First-principles data

We ran PW6B95-D3(BJ)//ωB97X-D3(BJ) on the addition reaction WOF4 + H2S → W(OH)(SH)F4 in the gas phase (remark: not checked against measurements) and found that its ΔH of reaction at 298 K is 25.0 kJ/mol.
We ran DD-PBE0 on HSE06 geometries on a N dopant on an O site paired with a N dopant on an O site (NO–NO) in rutile SnO2 (space group P4_2/mnm) (charge 0, spin 1, about C2h symmetry, nucleus: Sn with 5 O at 2.03 to 2.08 Å and 1 N at 2.10 Å, 2.1 Å from the atom with the most spin, mean of 2 alike) and found that its local spin population from Voronoi analysis is -0.005 electrons.
When a Ru dopant on a Ti site (RuTi) in tetragonal TiSrO3 (spin magnetic moments of 3 and 2 μB in charge states +1 and 0, respectively) is calculated with r2SCAN + one-dimensional multiphonon theory with HSE06 coupling (remark: depends on the cell's size; may include a distortion of the host itself; from an extrapolated curve; other routes probably dominate; such values missed their lab check badly, and real capture can be far faster), the σ_n (direct multiphonon, 300 K, q = +1) is 5.6e-15 cm².
We ran rev-vdW-DF2 on an ordered monolayer of the carboxylic acid C12H24O3 (R-COOH → RCOO* + H*, R = 11-hydroxyundecyl, H* on a surface anion) on bare anatase TiO2(101) (3.45 molecules per nm², 2 per cell) and found that its no. of gauche bonds in tails is 0 per cell, its average number of bonds to the surface is 1.5 per molecule and its average O(molecule)–Ti(surface) bond distance is 2.04 Å.
When an Y dopant on a Hf site paired with a Si dopant on a Hf site (YHf–SiHf) in ferroelectric orthorhombic HfO2 (charge 0, spin 1/2, about C1 symmetry, nucleus: Y with 8 O at 2.21 to 2.81 Å, part of the defect, 4.44 Å from the atom with the most spin) is calculated with hybrid DFT (HSE06) (remark: a lower, rearranged state exists; the electron may be partly the host's own; the isotropic part lacks core polarization), the isotropic part of the ⁸⁹Y hyperfine tensor is 0.12 MHz and the Y-89 axial HFCC b (A∥ = a_iso + 2b) is 0.03 MHz.
We ran HSE06 on r2SCAN geometries on an O atom (bonded to 1 Ga and 2 Zn; 2.99 Å from the defect) at interstitial H (charge -1; as a hydroxyl; nearest metals Ga at 2.3 Å, Zn at 2.6 Å, Zn at 2.7 Å, Ga at 2.7 Å and Ga at 3.4 Å) in amorphous oxide of Ga and Zn in the atomic ratio 1:5 (remark: such values missed their lab check; a learned potential made the glass; metals trap two of the electrons, and in HSE06 such forms are almost never as stable as charge +1) and found that its nuclear quadrupole coupling constant C_Q of ¹⁷O is 5.27 MHz.
When a single Br_N substitution in the top atomic plane of the N-terminated (10-11) surface of ε-TaN (Br displaced from the lattice site after relaxation) is calculated with rev-vdW-DF2 (remark: this method missed its lab check on pure metals), the substitution energy of Br for N, Br from gaseous HBr minus ½ H2, N returned to gaseous NH3 minus 3/2 H2 is -0.22 eV and the E_segr from a like site at 4.8 Å depth to this site (negative if exothermic) is -7.78 eV.
When off-center substitutional Cl at the Pt site in PtSi (space group Pnma) is calculated with DFT (r2SCAN) (remark: not checked against measurements; the crystal distorts easily, so it may depend on the cell), the ΔE_f relative to the most stable Cl site (Pt-rich limit set by E_f = 0 for a native defect) is 0.96 eV and the formation energy relative to the most stable Cl site, at the midpoint of the chemical potential range is 0.40 eV.
We ran RPBE//rev-vdW-DF2 on Ru(dmpd)2 adsorbed on Ru(0001) precovered with 1.3 dmpd per nm² (1.59 nm² cell, dmpd: 2,4-dimethylpentadienyl) (remark: the same calculation in rev-vdW-DF2 missed its lab check on clean surfaces) and found that its E_ads (negative if bound) is 1.71 eV and its ΔΔE_ads vs. clean surface (positive = weaker binding) is 0.76 eV.
We ran PBEsol (partly with r2SCAN force constants) + T-matrix and Boltzmann transport on a substitutional Te dopant (TeSi) in diamond cubic Si (space group Fd-3m) (N_defect = 1E+20 cm-3, zero defect charge) (remark: the same calculation in r2SCAN missed its lab check; rough, as its electronic state depends on the k-points; sensitive to a small gap between the defect's levels) and found that its phonon thermal conductivity at 300 K with the defect's mass mismatch but unchanged force constants is 62.5 W m⁻¹ K⁻¹ and its κ_lat at 300 K with the defect modeled as a pure force-constant perturbation is 67.9 W m⁻¹ K⁻¹.
We ran DFT (r2SCAN) on a Zn atom (bonded to 5 O; to 4 O without the defect; 2.34 Å from the defect) at interstitial H (charge -1; as a hydroxyl; nearest metals Zn at 2.3 Å, Zn at 2.4 Å, In at 2.6 Å, Ga at 2.6 Å and Ga at 2.7 Å) in In-Ga-Zn oxide (amorphous, 2:3:1 metal atomic ratio) (remark: such values missed their lab check; a learned potential made the glass; metals trap two of the electrons, and in HSE06 such forms are almost never as stable as charge +1; includes a lasting rearrangement of the glass) and found that its ⁶⁷Zn quadrupolar coupling constant C_Q is -8.7 MHz and its electric field gradient asymmetry parameter is 0.46.
We ran HISS on H in an interstitial position (H_i) in cuprite (Cu2O) (spin-polarized, total moment 0 μB at charge state +1 and 1 μB at charge state 0, not the lowest-energy structure but a metastable one at charge state +1) (remark: such barriers missed their lab check, and real ones can be far lower) and found that its classical hole trapping barrier from configuration-coordinate potential energy curves, defect charge 0 before capture is 0.53 eV and its Marcus barrier for valence-band hole capture by the 0 charge state is 0.22 eV.
When Si on Ge's site next to Si on Ge's site in α-quartz GeO2 (space group P3121) (charge 0) is calculated with DFT (r2SCAN) (remark: such values missed their lab check), the initial-state O 1s BE shift vs. pristine bulk (one atom, 3.0 Å from defect center) is -0.09 eV, the initial-state Ge 2p core-level binding-energy shift relative to the perfect crystal, averaged over 2 atoms 3.5 Å from the defect center is 0.00 eV, the initial-state Ge 2p core-level binding-energy shift relative to the perfect crystal, averaged over 2 atoms 3.8 Å from the defect center is 0.01 eV, the initial-state Ge 2p BE shift vs. pristine bulk (one atom, 4.1 Å from defect center) is 0.03 eV and the initial-state Ge 2p BE shift vs. pristine bulk (one atom, 4.5 Å from defect center) is 0.02 eV.
When initially clean InP(110) after adsorption of 8.2 Br atoms per nm² (1.47 nm² supercell) is calculated with r2SCAN+rVV10 (remark: a rebuilt layer, which a real surface needn't reach; this method missed its lab check on level shifts), the E_VBM − E_vac for the upper half of the slab is -6.78 eV and the conduction band minimum of the slab's upper half relative to vacuum is -5.48 eV.
We ran rev-vdW-DF2 on the reaction Al(CH3)2Cl2* + RuCl3* → Ru(CH3)Cl3* + Al(CH3)Cl2* on Al/Ru-terminated RuAl(110) (remark: this method puts whole depositions too far uphill; a bond is so stretched that an adsorbate may be little more than its pieces) and found that its surface reaction energy ΔE, each adsorbate in its own cell is -0.93 eV.
When interstitial O in amorphous In-Ga-Zn oxide (In:Ga:Zn = 2:1:3) (at a site where it rests at charge 0 as a peroxide ion, with O bonded to Zn at 2.01 Å, Ga at 2.13 Å, Zn at 2.39 Å, and O bonded to Zn at 1.98 Å, Zn at 2.09 Å, In at 2.50 Å) is calculated with DD-PBE0 (remark: a learned potential made the glass; not checked against measurements, and a related check on crystals missed; a single hole may be bound too weakly; one site in one model; includes a lasting rearrangement of the glass), the charge-state transition level (−1/−2) under the CBM is 1.07 eV and the charge-state transition level (−1/−2) referenced to the VBM is 1.83 eV.
We ran DFT (LDA) on polar orthorhombic (Pca21) HfO2 with Y on 12.5% of the cation sites and compensating vacancies on 3.12% of the O sites, with the dopants filling adjacent cation planes in turn, normal to the polar phase's b axis (stress-free, Hf28Y4O62 cell, uniform polarization reversal with oxygen crossing the cation planes, through Pbcm) (remark: the same calculation in r2SCAN+rVV10 missed its lab check; real films switch at far lower fields) and found that its ideal coercive field from the steepest point of the switching energy profile, forward is 18.7 MV/cm and its E_c,int from the path's maximum slope, backward direction is 19.9 MV/cm.
When MgZnO2 (Pmc21) with Ga on 12.5% of the Mg sites (2.6×10²¹ cm⁻³) (ordered alloy, periodic array of neutral dopants, at the undoped r2SCAN lattice, no spin-orbit coupling) is calculated with TASK on r2SCAN geometries (remark: not checked against measurements), the VBM shift upon doping, with host-core alignment is -0.084 eV, the fraction of spectral weight preserved at the valence band edge is 97 %, the Ga contribution to the valence band maximum is 0.4 %, the doping-induced conduction band edge shift (aligned at the host cores) is -0.464 eV, the remaining spectral weight at the bottom of the conduction band is 95 % and the Ga-projected weight of the conduction-band edge is 7.6 %.
When P-4m2 InAlP2 doped with 6.8×10^20 cm^-3 S on P sites (3.12% substitution) (ordered alloy, neutral dopants in a periodic supercell, undoped r2SCAN lattice parameters, without SOC) is calculated with LAK on r2SCAN geometries (remark: not checked against measurements), the energy shift on doping of the lowest component of the split conduction band minimum is -0.115 eV, the spectral weight of the lowest level formed by splitting of the conduction band edge E_c is 43 %, the doping-induced shift of the second-lowest level of the split conduction band edge is 0.013 eV and the spectral weight of the second-lowest CBM-derived level is 50 %.
We ran DFT (r2SCAN) on Al2Pt (space group Fm-3m) (fluorite phase, relaxed tensile test along [100], constant confining pressure of 4 GPa, σ and ε referenced to the hydrostatically compressed crystal) (remark: past the first instability in r2SCAN) and found that its Cauchy stress at 55% tensile strain is 43.2 GPa, its Cauchy stress at 57.5% tensile strain is 43.1 GPa, its Cauchy stress at 60% tensile strain is 42.8 GPa and its Cauchy stress at 62.5% tensile strain is 42.1 GPa.
When the aqueous equilibrium [Ag(C5H7O2)(H2O)2] ⇌ [Ag(C5H7O2)(OH)]⁻ + H2O + H⁺ (ligand, in any protonation state: acetylacetonate) is calculated with r2SCAN-D4/SMD//B3LYP-D4 with 12 explicit outer waters (remark: the same calculation in ωB97M-V/SMD missed its lab check; the method's mean absolute error on like measurements is 2.6 log units), the acid dissociation constant (pKa) at 25 °C is 7.4.
We ran rev-vdW-DF2 on a bilayer of α-In2Se3-type Al2Se3 (fourfold side down) sliding from AbBcA BcCaB to AbBcA CaAbC stacking (stacking order: bottom → top, anions: uppercase) (remark: not checked against measurements; rough, as the gap is nearly or fully closed) and found that its change in the electrostatic potential step (top vacuum minus bottom vacuum) is 4.0 mV and its switchable 2D polarization (half the absolute change in out-of-plane dipole moment per unit area) is 0.018 pC/m.
We ran r2SCAN+rVV10 on SiH2I2 on Ge(100)-(2×1) bearing an OH–H pair on every dimer in the same-side (non-alternating) arrangement along the row (intact molecule, surface coverage 0.78 nm^-2) (remark: at best metastable, as a reacted form is lower in r2SCAN+rVV10) and found that its deformation energy of the surface is 0.28 eV, its adsorbate contribution to the deformation energy is 0.75 eV, its interaction energy between the distorted adsorbate and distorted surface is -1.68 eV, its nonlocal dispersion contribution to the adsorption energy is -0.39 eV, its change in vibrational zero-point energy (ZPE) due to adsorption is 0.03 eV and its highest harmonic ν̃ of the adsorbate is 2243 cm⁻¹.
We ran PBEsol on rescaled r2SCAN geometries on an isolated [10-10] wire in vacuum, 0.44 nm in diameter, of Ta2N (space group P-3m1) (6-atom Ta4N2 repeat unit) (remark: functionals differ widely on its moments) and found that its largest local magnetic moment on any atom is 0.00 μB.